First-principles data

reaction Ni(acac)2* → Ni(CH3C(O)CC(CH3)O)(acac)* + H* on Al/Ni-terminated NiAl(110) precovered with 21.9 Ni per nm², 1.64 nm² cell, acac: acetylacetonate by harmonic transition-state theory on rev-vdW-DF2 (remark: this method missed its lab check on clean surfaces' barriers; the surface itself rearranges; the program warned about an electronic state; may be too fast, as any rise to the separated fragments isn't counted) => log₁₀ of the surface reaction probability per collision from the gas phase at 300 °C 0.0
the reaction CH2CHCH2* → CH2CCH2* + H* on Si-terminated MnP-type RhSi(011) (axes b < a < c) by rev-vdW-DF2 => breaking C-H bond distance at the TS 1.72 Å, imaginary frequency of the transition state (magnitude, rigid slab) 986 cm-1, total net Bader charge of the adsorbed species in the TS geometry -0.92 e, zero-point energy correction to the forward activation energy -0.19 eV
Ru_1 on Cu(111) by r²SCAN+rVV10 => d_min(adatom–Cu) at the saddle point of the lowest-energy hopping path 2.39 Å, height above the topmost atom of the clean surface at the saddle point of the lowest-barrier hop 1.87 Å, Bader charge in the transition state (TS) of the easiest hop 0.09 e, abs(ms) of the adatom from Hirshfeld partitioning, saddle point of the lowest-barrier hop 2.59 Bohr magnetons
gaseous Ta(OtBu)5 by PBE0-D3(BJ) => permanent dipole moment 1.06 D, HOMO eigenvalue -7.10 eV, calculated HOMO-LUMO energy gap 6.84 eV, zero-point energy (ZPE) 1650.9 kJ mol⁻¹, standard molar entropy at 298 K 893 J/(mol K), calculated harmonic wavenumber of the strongest IR absorption band 1023 cm-1
cubic boron monoarsenide (#216), interstitial Si atom (Siᵢ), defects of charge +2, ignoring scattering from mobile carriers by HSE06 (partly with r²SCAN force constants) + T-matrix and Boltzmann transport (remark: the same calculation in r2SCAN missed its lab check on dopants that give free carriers; from a small supercell, whose images affect the defect strongly) => defect concentration for a 10% reduction in lattice thermal conductivity at 300 K 2.6e+17 cm^-3, defect concentration for a 50% reduction in lattice thermal conductivity at 300 K 2.8e+18 cm^-3
RuO₄ adsorbed on a bare NiSi(010) slab, Pnma convention with the shortest lattice constant along b, adsorbed as the whole molecule, 0.89 per square nanometre by r²SCAN+rVV10 (remark: partly dissociated, with a bond stretched by over 18%; the thin slab distorts; the surface is metastable, as it has a lower form; at best metastable, as a reacted form is lower in r2SCAN+rVV10) => deformation energy of the substrate 0.54 eV, adsorbate preparation energy 8.65 eV, interaction term of the adsorption energy, with adsorbate and surface in their deformed geometries -17.00 eV, nonlocal dispersion contribution to the adsorption energy -0.47 eV, ΔZPE of adsorption 0.02 eV, highest-frequency harmonic mode of the adsorbate 944 cm-1
gaseous AlMe2(dmp), name: (3-dimethylaminopropyl)dimethylaluminium by ωB97M-V//ωB97X-D3(BJ) (remark: not checked against measurements) => vertical ionization energy 8.49 eV, adiabatic ionisation energy 7.45 eV
N penetration into stepped Mo(321), 1.8 × 10¹⁴ N atoms/cm², from the preferred adsorption site to the preferred site up to 2.15 Å below the surface by BEEF-vdW + harmonic transition-state theory on rescaled rev-vdW-DF2 geometries and vibrations => decimal logarithm of the rate constant k in reciprocal seconds at 200 °C -13.3, decimal logarithm of the rate constant k in reciprocal seconds at 300 °C -8.7, decimal logarithm of the rate constant k in reciprocal seconds at 400 °C -5.5
electron-impact fragmentation of HfCl(NH₂) gas into the positive ion HfCl⁺ and the negative ion NH₂⁻ by PBE0-D3(BJ)//ωB97X-D3(BJ) (remark: not checked against measurements; the spin-orbit correction may lower a closed shell slightly too much) => thermochemical threshold Eth(0 K) 10.90 eV
Ir (iridium) (#225), brittle cleavage on a (111) plane containing an interstitial hydrogen layer, H areal density 3.91 nm⁻², i.e. 1 per 4 in-plane primitive cells, uncharged cell, interlayer spacing 2.22 Å at the cut by PBEsol on rescaled r²SCAN geometries => E_seg per H atom (bulk → relaxed cleavage surface, negative values weaken cohesion) -1.45 eV, relative shift of the relaxed separation work from the pure-crystal value -17.1 %
conversion of Al(CH₃CH(CH₂)CH₃)2 and Ta(CH₃)₃Cl₂ into Al(CH₃CH(CH₂)CH₃)2Cl and Ta(CH₃)₃Cl (all adsorbed) on the aluminum-terminated (110) face of Al₃Ta by optB88-vdW//rev-vdW-DF2 (remark: this method puts whole depositions too far uphill; an adsorbed state has a lower form, perhaps behind a barrier; a pose with a barely broken bond is lower) => ΔEr (each adsorbed species calculated separately) -2.00 eV
pyrrole adsorbed on amorphous Si2N2O with 1.7 NH2, 3.4 OH and 3.4 NH per nm², adsorbed as the whole molecule, 0.85 per square nanometre by RPBE-D3//r²SCAN+rVV10 (remark: not checked against measurements; one small patch, and a learned potential made the glass; the surface is metastable, as it has a lower form) => Ead (negative values indicate attraction to the surface) -0.71 eV
Si₀.₇₅Ge₀.₂₅(001) 2×1 surface with spectator H adatoms away from the reaction site, its in-plane lattice fixed to that of Si (−1.0% strain), reaction Ge2H6(g) → GeH3* + GeH3* (dissociative adsorption; GeH3 goes to the Ge atom and GeH3 to the Si atom) at the two atoms of one dimer (bare Si and bare Ge), 2.36 nm² supercell by transition-state theory on rev-vdW-DF2//r²SCAN+rVV10 (remark: r2SCAN+rVV10 missed its lab check on barriers; one random arrangement of the alloy) => log k (base 10, s⁻¹) referenced to the adsorbed state, T = 800 °C 9.2, log k (base 10, s⁻¹) referenced to the adsorbed state, T = 1000 °C 9.7
bare Si(100), with buckled dimers (p(2×2)), N atom (bonded to 2 N) of intact adsorbed benzotriazole, coverage 0.85 per nm² by r²SCAN ΔSCF on r²SCAN+rVV10 geometries (remark: not checked against measurements; less sure, as electrons probably drifted into a level that the hole pulls down) => core-level N 1s binding-energy shift (relative to N bonded to 2 N in gaseous benzotriazole) -0.69 eV, final-state (screening) part of the N 1s shift (relative to N bonded to 2 N in gaseous benzotriazole) -2.56 eV
corundum (aluminum(III) oxide), interstitial Fe atom (Feᵢ), charge +3, spin 1/2, about Ci symmetry, nucleus: O with 4 Al at 1.85 to 1.97 Å, 3.27 Å from the atom with the most spin, mean of 2 alike by r²SCAN on HSE06 geometries (remark: in a test radical the isotropic part was over 25% off the all-electron value) => isotropic ¹⁷O HFCC -1.39 MHz, axial component of the ¹⁷O hyperfine tensor, (A∥ − A_iso)/2 -0.52 MHz
one Na atom on a free-standing 1H-TaS₂ sheet with an O impurity on one S site of the upper surface by r²SCAN+rVV10 on rev-vdW-DF2 geometries (remark: this method missed its lab check; noisy, as this method makes the sheet falsely magnetic) => E_sheet + E_free atom − E_sheet+atom at the most stable site 3.36 eV, transition-state energy relative to the isolated atom, for passage through the sheet 1.93 eV, energy relative to an adatom on the pristine sheet at its deepest site -0.27 eV, energy at the top of the pass-through path measured from the adatom state on the pristine monolayer 5.02 eV